Simulation summary

VCo2Al in Fm-3m, (110) surface, 6.0 Å film by PET-OMat-S (machine-learned potential) → surface energy 2.21 J/m²
Tl8SeS4Te3 in Cmm2, #35, neutral Se_S center (site 1 of 3), 32-atom supercell by PBEsol → average nearest-neighbor outward relaxation at the defect site 0.018 Å, maximum atomic displacement in the host lattice 0.060 Å
Li2MnCoAs2 in P-4m2, (001) surface, 6.2 Å film by LDA (remark: doubtful) → DOS within ~0.2 eV of EF 0.695 states/eV per atom, spin polarization near EF -46.08 %, largest local spin magnetic moment μ_spin 1.793 μB
KSbO3 in R-3, #148 by HSE06 → theoretical maximum bandgap in the neighbourhood of the Fermi energy 4.637 eV, theoretical E_LUMO − E_HOMO 4.637 eV
ScInN2 in Pmn21, C substituting for N (next to 1 In and 3 Sc), 1 in 16 by AM05 (remark: doubtful: it includes the strain energy of another functional's geometry) → ΔE_sub 4.62 eV
Al3Zn (111) surface in Pm-3m, #221, 11.6 Å thick film by PBE (remark: doubtful) → DOS within ~0.2 eV of EF 0.447 states/eV per atom
Fe3Co (010) surface in Cmmm, #65, 4.0 Å thick film by r2SCAN → DOS within ~0.2 eV of EF 0.725 states/eV per atom, spin polarization near EF -69.03 %, largest local spin magnetic moment μ_spin 2.996 μB
FeTeSe in Pmn21 by LDA → theoretical band gap 0.16 eV